Calculations on the reaction O(surface) + H2S(g) → S(surface) + H2O(g) on initially bare α-MoO3(010), after replacing 7.0 O per nm² by S (1.29 nm² slab cell) with r2SCAN+rVV10 (remark: not checked against measurements; the slab may be too thin) yield an avg. reaction energy, zero to current coverage of -0.12 eV and a mean ΔE_rxn from 5.4 nm⁻² up to this coverage of -0.12 eV. With r2SCAN+rVV10, we obtain for the band of the Si-O stretch of OH bonded to Si (mixed with the bend of OH bonded to Si; motion of the slab's own bonds; 5 modes per cell) at the reacting site before the step O-H* + Ru(EtCp)(dmpd) → O-Ru(dmpd)* + EtCpH (dmpd = 2,4-dimethylpentadienyl) on SiO2(101) (α-cristobalite, 4.9 single silanols/nm²) (1.6 nm² per periodic cell) (remark: such values missed their lab check in r2SCAN+rVV10) a harmonic freq. (intensity-weighted avg.) of 915 1/cm and a harmonic frequency ω of the deuterated analog (D for H) of 873 1/cm. With PBEsol on HSE06 geometries, we obtain for the O-Ge pair (O_i–Ge_Y) in C-type yttria (charge +2, spin 1/2, on the Y site with 6 O at a mean 2.28 Å, about C1 symmetry, nucleus: Y with 6 O at 2.21 to 2.41 Å, 2.33 Å from the atom with the most spin) (remark: the isotropic part lacks core polarization) a ⁸⁹Y isotropic hyperfine coupling constant of 4.05 MHz and a ⁸⁹Y uniaxial hyperfine constant (A∥ − a_iso)/2 of 0.11 MHz. Calculations on a Tc dopant on an In site in cubic indium(III) oxide (+3 charge state, spin-1/2, at the In site with 6 O neighbors at an average distance of 2.19 Å, near-C2 symmetry) with r2SCAN on HSE06 geometries yield a sum of In atomic spin populations of 0.03 electrons, a sum of O atomic spin populations of 0.21 electrons and a sum of Tc atomic spin populations of 0.76 electrons. With transition-state theory on RPBE with PBEsol's prefactor, we obtain for a single Ni atom adsorbed at the B step edge (triangular microfacet) of Rh(111) (remark: the same calculation in r2SCAN+rVV10 missed its lab check on barriers) a terrace site-to-site jump frequency per path at 25 °C of 5.3e+09 s⁻¹, a terrace site-to-site jump frequency per path at 100 °C of 1.8e+10 s⁻¹ and a terrace site-to-site jump frequency per path at 250 °C of 7.4e+10 s⁻¹. Calculations on the recoil ejection of AlF from the surface of AlN(0001) carrying 3 F per 4 outermost Al (13.12 eV recoil along the outward surface normal applied to AlF as a unit, bridging ligands included, 3 Al-N, 1 Al-F and 1 F-Al surface bonds, Al 1.69 Å beneath the topmost atom, 1.00 nm² supercell, T = 0 K, single MD trajectory, fragment taken as the kicked atoms with any ligands carried along, less any that detached) with r2SCAN molecular dynamics yield a maximum force holding the departing fragment back of 7.24 eV/Å and a rise of the departing fragment at the maximum attractive force of 0.89 Å. With HSE06 on r2SCAN geometries, we obtain for a Ga atom (neighbours O at 1.84, 1.85 and 1.87 Å; H at 1.59 Å; nearest metal Ga at 3.27 Å; 1.59 Å from the defect) at an O vacancy holding one H (charge +1; as H on metal; the missing O was bonded to 2 In and 1 Ga; nearest metals Ga at 1.7 Å, In at 2.4 Å, In at 2.6 Å, In at 3.3 Å and In at 3.6 Å) in a-InGaZnO (In:Ga:Zn = 4:1:1) (remark: such values missed their lab check; a learned potential made the glass; the sign means little, as η is near 1) a ⁷¹Ga QCC (C_Q) of 9.2 MHz and an EFG asymmetry parameter η of 0.97. With LDA on r2SCAN+rVV10 geometries, we obtain for an unsupported 6-cation-layer ZrO2 (101) slab cleaved from the tetragonal P42/nmc phase (indexed on a 3.6 × 3.6 × 5.2 Å cell, with 2 H2O taken up on each face, doped with 2 N for O and 1 O vacancy per 45 Å² cell, dopants in the outermost cation layer) (remark: not checked against measurements; sensitive to the arrangement of H) a doping-induced shift of the dopant-side vacuum level relative to the far-side vacuum level of -0.28 eV. With PBEsol on r2SCAN geometries, we obtain for Bi migration by the vacancy mechanism in Ni2Al3 (space group P-3m1) (starting from Bi on Ni's site and a vacancy of Ni, whose lowest pair has Bi moved to Al's site) (remark: not checked against measurements; an upper bound; activation energies built on it missed their lab check) a migration energy in the (001) plane of 3.08 eV, an Em (3D), upper bound of 3.60 eV and an energy of the highest solute–vacancy exchange transition state above the lowest-energy solute–vacancy pair of 2.80 eV. With r2SCAN meta-GGA, we obtain for a Zn atom (bonded to 4 O; 3.56 Å from the defect) at an O vacancy holding two H (charge 0; as two H on metals; the missing O was bonded to 4 Zn; nearest metals Zn at 1.7 Å, Zn at 2.0 Å, Zn at 2.5 Å, Zn at 3.1 Å and Zn at 3.4 Å) in amorphous In-Zn-O with In:Zn = 1:3 (remark: not checked against measurements; a learned potential made the glass; includes a lasting rearrangement of the glass; with the core hole its sign may differ) an initial-state zinc 1s core-electron binding energy minus its mean value in the film without defects of 0.62 eV and an initial-state ΔBE(Zn 1s) vs. the same atom without the defect of 0.13 eV. Calculations on the vacancy-O pair (V_Mo–O_S) in 2H-molybdenum disulphide (2H polytype, at the measured lattice, charge -2, C1 symmetry, local vibrational mode: the only one found about its light atoms) with HSE06 hybrid DFT (remark: the structure may be metastable in r2SCAN) yield a harmonic wavenumber ν̃ of 629 1/cm. With r2SCAN molecular dynamics, we obtain for the Sb recoil in aluminum antimonide (AlSb) (space group F-43m) (struck atom coordinated to 4 Al, 144 atoms per cell, 0 K, momentum transfer along [-0.08 -1 -0.75], 33° off the direction to a bonded atom, Sb lying 4.3 Å downrange at a lateral offset of 0.7 Å) a peak kinetic energy of any non-PKA atom (6.91 eV recoil) of 1.4 eV, a peak kinetic energy of any non-PKA atom (8.29 eV recoil) of 1.7 eV, a peak kinetic energy of any non-PKA atom (9.95 eV recoil) of 2.0 eV, a peak kinetic energy of any non-PKA atom (11.9 eV recoil) of 2.4 eV, a peak kinetic energy of any non-PKA atom (14.3 eV recoil) of 2.8 eV and a peak kinetic energy of any non-PKA atom (17.2 eV recoil) of 3.8 eV. Calculations on a Mg dopant on a Nb site in Nb4N3 (space group I4/mmm) (most stable of the symmetry-inequivalent sites) with r2SCAN meta-GGA yield a q_Bader(Mg) of 1.70 e, an atomic magnetic moment of magnesium of 0 μB, a relaxation volume of -1.0 Å³ and a nearest Mg–N separation of 2.16 Å. Calculations on the recoil ejection of HfF from the surface of hydroxylated monoclinic HfO2(001), with 7.6 bridging OH per nm², then modified (added HF: 0.9 per nm²) (single trajectory, 18.02 eV kick to the whole HfF group along the outward normal (6 Hf-O surface bonds, Hf 1.90 Å below the topmost atom), 1.06 nm² cell at 0 K, fragment taken as the kicked atoms with the ligands they carried, less any lost on the way) with r2SCAN molecular dynamics (remark: may be off, as the trajectory didn't conserve energy well) yield a m_sph of the departing fragment at t = 13.3 fs of 0.00 μB, a m_sph of the departing fragment at t = 25.3 fs of 0.00 μB, a m_sph of the departing fragment at t = 40.3 fs of 0.00 μB, a m_sph of the departing fragment at t = 55.3 fs of 0.00 μB, a m_sph of the departing fragment at t = 73.3 fs of 0.00 μB and a m_sph of the departing fragment at t = 93.53 fs of 0.00 μB. Calculations on the reaction Ir(MeCp)(chd)* → Ir(cyclo[CH2CHCHCHCHCH])(MeCp)* + H* on Ir(211) precovered with 7.7 O per nm² (1.82 nm² cell, chd: 1,3-cyclohexadiene) with harmonic transition-state theory on r2SCAN+rVV10//rev-vdW-DF2 (remark: the same calculation in rev-vdW-DF2 missed its lab check on clean surfaces' barriers; an adsorbate's ring lies on the surface, and has nearly left its metal; an adsorbed state may be short-lived; the barrier may be far too high, as the path may not begin at the reactant's lowest pose; may be too fast, as any rise to the separated fragments isn't counted) yield a lg(k_fwd/s⁻¹) at 200 °C of 5.3, a lg(k_fwd/s⁻¹) at 300 °C of 6.4 and a lg(k_fwd/s⁻¹) at 400 °C of 7.2. Calculations on a vanadium dopant on a C site in 3C-silicon carbide (q = +1, spin moment 2 μB, V relaxed off-site into an interstitial-vacancy-like configuration, defect density 1e20 cm⁻³, without phonon-carrier scattering) with r2SCAN + T-matrix and Boltzmann transport (remark: this method missed its lab check on dopants that give free carriers; the defect's scattering is probably a little low; leaves out scattering by the defect's spin or reorientation) yield a mean phonon-defect scattering rate τ⁻¹ at a frequency of 2 THz of 1.2 ns⁻¹, a mean phonon-defect scattering rate τ⁻¹ at a frequency of 3 THz of 18 ns⁻¹, a mean phonon-defect scattering rate τ⁻¹ at a frequency of 4 THz of 280 ns⁻¹, a mean phonon-defect scattering rate τ⁻¹ at a frequency of 6 THz of 150 ns⁻¹, a mean phonon-defect scattering rate τ⁻¹ at a frequency of 8 THz of 230 ns⁻¹ and a mean phonon-defect scattering rate τ⁻¹ at a frequency of 12 THz of 170 ns⁻¹. With rev-vdW-DF2, we obtain for SiH2Cl2 on nickel-terminated δ-Ni2Si(100) (axes b < a < c) with a pre-existing silicon coverage of 13.4 atoms per nm² (slab cell with a surface area of 1.05 nm²) (remark: this method missed its lab check on clean surfaces; it may split as it lands; it binds differently on the clean surface) a coverage-induced change in adsorption energy from the clean surface (positive if weaker) of 1.41 eV. Calculations on a Si dangling bond (backed by two N and one O) with added Cl (charge 0; 2.3 Å into the amorphous Si4O5N2 from the interface; nearest its centre are Cl at 1.0 Å, Si at 1.0 Å and O at 2.0 Å) in a stack of Si4O5N2 film on the Si(001) substrate with PBEsol on HSE06 geometries (remark: atoms' shifts narrowly missed their lab check; one small model of the interface) yield a defect-induced initial-state O 1s binding-energy shift for one atom 3.3 Å from the defect center (lower-valued of 2 site types at that distance) of -0.15 eV, an initial-state O 1s core-level shift (CLS) in binding energy due to the defect for a single atom at 3.3 Å from its centre (higher in value of 2 inequivalent sites there) of -0.01 eV, a change in initial-state Si 2p binding energy caused by the defect at one atom 3.4 Å from its centre of -0.02 eV, a change in initial-state O 1s binding energy caused by the defect at one atom 3.4 Å from its centre of 0.01 eV, a change in initial-state Si 2p binding energy caused by the defect at one atom 3.5 Å from its centre of -0.03 eV and a change in initial-state O 1s binding energy caused by the defect at one atom 3.6 Å from its centre of -0.02 eV. Calculations on a Fe interstitial defect in tetragonal PTO with HSE06 hybrid DFT (remark: this charge state isn't settled) yield a nearest-neighbour Fe–O distance, charge state +4 of 1.79 Å. With HSE06 hybrid DFT, we obtain for a Cd dopant on a Ge site in α-quartz germania (remark: not converged with the cell's size; the host's gap may be too narrow) a (3+/2+) defect level above the top of the valence band of 1.26 eV and a (3+/2+) defect level below the bottom of the conduction band of 4.32 eV. Calculations on Cu interstitial at the (0001) I2 stacking fault in cadmium selenide (CdSe) (space group P6_3mc) (charge state +1, relative to its most stable bulk site on the lower-energy side of the polar fault) with r2SCAN (VASP) (remark: not checked against measurements; uncertain by about 0.01 eV from the potential step across the fault) yield a relative defect energy ΔE at a site neighbouring 3 Se, 12.4 Å from the fault mid-plane on the anion-face side of 0.021 eV. With r2SCAN meta-GGA, we obtain for rutile GeO2 (P42/mnm) doped with Mo on 2.08% of the Ge sites (7.5×10²⁰ cm⁻³) (neutral dopants in a periodic supercell, undoped r2SCAN lattice parameters, without SOC) (remark: not checked against measurements) a magnetic moment per impurity atom of 2 μB, a local magnetic moment of Mo of 1.66 μB and a moment carried by the atoms neighbouring molybdenum of 0.05 μB. With transition-state theory on PBEsol, we obtain for a single Pt atom adsorbed at the B step edge (triangular microfacet) of Ru(0001) (remark: the same calculation in r2SCAN+rVV10 missed its lab check on barriers; the prefactor is assumed, and may be tenfold off) a per-path rate constant for interlayer exchange down the step at 25 °C of 0.00092 s⁻¹, a per-path rate constant for interlayer exchange down the step at 100 °C of 1.1 s⁻¹, a per-path rate constant for interlayer exchange down the step at 250 °C of 3600 s⁻¹ and a per-path rate constant for interlayer exchange down the step at 400 °C of 320000 s⁻¹. With LAK + Landauer transport, we obtain for Ni solute at the Σ19(331)[1-10] STGB in fcc Cu (substitutional at Cu site, 3.59 solute atoms/nm²) (remark: the same calculation in r2SCAN missed its lab check on pure metals' clean boundaries; the solute hardly binds there; the solute's site lies off the boundary plane; may not be converged) a ΔRA relative to the clean boundary of 0.029 fΩ m², an area-normalized resistance of 0.293 fΩ m², an average electron reflection coefficient of 25.3 % and a ballistic Landauer conductance per unit area of 0.8624 ×10¹⁵ S/m². Calculations on a Ga atom (bonded to 4 O; 3.80 Å from the defect) at an O vacancy holding two H (charge +2; as one H on metal and a hydroxyl; the missing O was bonded to 2 Ga and 1 Zn; nearest metals Zn at 1.7 Å, Ga at 1.8 Å, Ga at 3.1 Å, Ga at 3.3 Å and Ga at 3.3 Å) in amorphous Ga-Zn-O with Ga:Zn = 2:1 with LAK on r2SCAN geometries (remark: such values missed their lab check; a learned potential made the glass; includes a lasting rearrangement of the glass) yield a ⁷¹Ga QCC (C_Q) of 16.6 MHz. With LAK on r2SCAN geometries, we obtain for an O atom (bonded to 1 In and 2 Ga; 3.02 Å from the defect) at an O vacancy (charge 0; the missing O was bonded to 1 In and 2 Ga; nearest metals In at 1.7 Å, Ga at 1.8 Å, Ga at 2.6 Å, Ga at 3.1 Å and In at 3.8 Å) in a-InGaZnO (In:Ga:Zn = 3:2:1) (remark: such values missed their lab check; a learned potential made the glass) a ¹⁷O C_Q of 5.42 MHz. With RPBE//rev-vdW-DF2, we obtain for HfCp2Cl2 adsorbed on Hf/N-terminated HfN(100) (remark: the same calculation in rev-vdW-DF2 missed its lab check on binding energies) a harmonic ΔG_ads at 200 °C, 10 Pa of 0.73 eV, a harmonic ΔG_ads at 300 °C, 10 Pa of 1.00 eV and a harmonic ΔG_ads at 400 °C, 10 Pa of 1.26 eV. With HISS, we obtain for an Os dopant on a Ti site in rutile (titanium dioxide) (μ_tot(q = -1) = 1 μB, μ_tot(q = -2) = 0 μB) (remark: the spin is unsure; a lower electronic state was found; depends on the cell's size; such values missed their lab check) a structural relaxation energy of the q = -1 state from the atomic positions of the q = -2 state of 0.65 eV, a Huang-Rhys parameter for charge state -1, from the relaxed geometry of charge state -2 of 18, an energy of the effective phonon mode at charge -1, 1D configuration coordinate for the -1/-2 transition of 25 meV, a structural relaxation energy of the q = -2 state from the atomic positions of the q = -1 state of 0.53 eV, a Huang-Rhys parameter for charge state -2, from the relaxed geometry of charge state -1 of 14 and an energy of the effective phonon mode at charge -2, 1D configuration coordinate for the -1/-2 transition of 25 meV. Calculations on aluminum-doped Hf0.25Zr0.75O2 in the polar Pca2_1 phase, Al on 6.25% of cation sites with compensating V_O on 1.56% of O sites (0 GPa, Zr23Hf7Al2O63 quasirandom supercell, single configuration) with DFT (PBEsol) (remark: not checked against measurements) yield an ε∞ (mean) of 5.30. Calculations on a Ga atom (bonded to 4 O; 2.70 Å from the defect) at an O vacancy (charge 0; the missing O was bonded to 2 In, 1 Ga and 1 Zn; nearest metals Zn at 1.4 Å, In at 1.8 Å, In at 2.3 Å, Ga at 2.7 Å and Ga at 3.8 Å) in amorphous In-Ga-Zn oxide (In:Ga:Zn = 2:3:1) with r2SCAN meta-GGA (remark: not checked against measurements; a learned potential made the glass; with the core hole its sign may differ) yield an initial-state gallium 1s core-electron binding energy minus its mean value in the film without defects of 0.54 eV and an initial-state ΔBE(Ga 1s) vs. the same atom without the defect of 0.30 eV. Calculations on the removal of one surface atom as GaF3(g) on initially bare GaAs(110), after adsorbing 8.9 F per nm² (1.35 nm² cell) with RPBE//r2SCAN+rVV10 (remark: not checked against measurements; a rebuilt layer, which a real surface needn't reach; an upper bound) yield an energy required for removal at the least strongly held site found, any ligands being taken from the surface of 1.10 eV. With rev-vdW-DF2, we obtain for the transition state for O diffusion into Si-terminated NbSi2(10-12) (4.9 O/nm² (5/cell), weakest-bound adatom, surface ↔ subsurface (≤ 2.15 Å deep), most stable site of each, rest on the surface) (remark: the saddle leads to a state with another adatom moved) a distance between O and the closest Nb atom of 2.28 Å.